Calculated properties

| Formula | Symmetry | Case | Functional | Result |
|---|---|---|---|---|
| Ga3La3Ge | Imm2 | neutral gallium antisite on the germanium site (GaGe), 35-atom cell | r²SCAN | average outward movement of the atoms coordinating the defect site -0.027 Å; largest host-atom relaxation distance 0.032 Å |
| MgCdSe2 | Cm | (010) surface, 4.3 Å film | HISS+SOC | IP 7.0 eV |
| V2BiDyO8 | I-4m2 | - | HSE | magnetization M 0.4 μ_B/atom |
| aluminium | I4/mmm | - | vdW-DF-cx | electronic DOS in a window of about ±0.4 eV centered on the Fermi energy 0.390 states/eV per atom |
| SnCdSb2 | I-42d | - | r²SCAN | volume per atom 35 Å^3/atom |
| Cu2Pd (001) surface | I4/mmm | 17.8 Å film | GGA-PBEsol | work function φ 4.6 eV |
| In4Sr3BaP4 | I4mm | - | PET-MAD-S 1.6 (machine-learned potential) | bulk modulus 36 GPa |
| InIrSr2O6 | C2/m | neutral vacancy on the strontium sublattice (VSr), 30-atom cell | r²SCAN | average outward movement of the atoms coordinating the defect site 0.197 Å; largest host-atom relaxation distance 0.255 Å |
| Si6CSn2Ge3 | C2 | - | SevenNet-0 (machine-learned potential) | Hill shear modulus 24.70 GPa; Young's modulus E in the Hill approximation 66.63 GPa; maximum phonon frequency at Γ (simulation cell) 570.7 cm^-1; energy relative to the composition-weighted average of Si6CGe5 and Si6CSn5 in their C2 forms 3.298 meV per atom; ν_VRH 0.349; polycrystalline P-wave velocity 5.029 km/s |
| Sc2Sr2BaO6 | I4/mmm | - | r²SCAN+D3(BJ)-ATM | hole eff. mass (directional harmonic avg.) 1.361 m_e |
| BiTi2Hf2Sb | I4mm | - | SevenNet-0 (machine-learned potential) | volume per atom 21 Å^3/atom |
| Al6GaP6As | R3m | neutral gallium antisite on the aluminum site (GaAl) (site 5 of 6), 42-atom cell | r²SCAN | average outward movement of the atoms coordinating the defect site 0.000 Å; largest host-atom relaxation distance 0.003 Å |